monoclinic Au₃CuIn(0 0 1) surface (P2₁/c) (film 8.3 angstroms in thickness) was studied in r2SCAN, where its surface energy σ equals 0.9 J/m².
Within optPBE-vdW, rhombohedral perovskite LaCuO₃ is found to have a density of states N(E) averaged over approximately E_F ± 0.4 eV of 0.256 states/eV per atom.
Within r2SCAN, rhombohedral Nb₃WC₄(112̄0) surface (R3̄m) (film 7.8 angstroms in thickness) is found to have a work function of 3.9 eV.
The point defect N_O in monoclinic MgH₄O₂At₂ (C2/m) (substituted fraction x = 1/8) was studied in HSE12, where its computed energy gap between occupied and unoccupied states equals 2.169 eV, its total spin moment per cell equals 1 Bohr magnetons and its maximum spin magnetic moment on a single atom equals 0.617 Bohr magnetons.
Within r2SCAN, the point defect In_Ca in orthorhombic CaCu₂O₃ (Pmmn) (substituted fraction x = 1/8) is found to have a density of states N(E) averaged over approximately E_F ± 0.4 eV of 0.313 states/eV per atom.
The point defect Ga_Ge in monoclinic ZnInGeN₃ (P2₁) (substituted fraction x = 1/6) was studied in PBEsol, where its substitution energy equals 1.2 eV.
Within LDA, hexagonal lanthana is found to have a computed widest gap in the density of states around E_F of 3.708 eV and a computed energy gap between occupied and unoccupied states of 3.708 eV. Measurements on it find a band gap of 5.5 eV.
The point defect Mg_Hg in trigonal HgZn₂S₂Se (P3m1) (substituted fraction x = 1/4) was studied in HSE06 (remark: doubtful: it includes the strain energy of another functional's geometry), where its substitution energy equals -2.8 eV.
Within r2SCAN, the point defect Va_N[0] (next to 3 Mo and 3 V) in trigonal TiV₂MoN₄ (P3m1) (32 atoms per supercell, pure elements as reference) is found to have a formation energy E_f of 2.8 eV.
Within vdW-DF3-opt1, a thin (100)-oriented layer of Pb₄CdTe₅ (slab thickness ca. 8 Å, Miller indices {322} referred to the underlying cubic lattice) is found to have an E_vac − E_VBM of 4.7 eV.
triclinic Na₆Ca₃Ge₃Se₂Br₁₆ (P1) (two solute atoms far from each other) was studied in LDA (remark: doubtful: it includes the strain energy of another functional's geometry), where its defect–defect interaction energy (negative if attractive) equals -0.308 eV.
trigonal FeCo₃Pd₂(112̄0) surface (P3m1) (film 3.9 angstroms in thickness) was studied in LDA, where its density of states N(E) averaged over approximately E_F ± 0.2 eV equals 1.307 states/eV per atom and its maximum spin magnetic moment on a single atom equals 3.059 Bohr magnetons.